Simulation summary

The point defect Ag_Hf in monoclinic hafnium oxide (net magnetization 1 μB (q = -2), 0 μB (q = -3)) was studied in HSE06 (remark: such values missed their lab check), where its photoluminescence linewidth at 0 K for recombination of a conduction-band electron with the defect in charge state -2 equals 0.48 eV.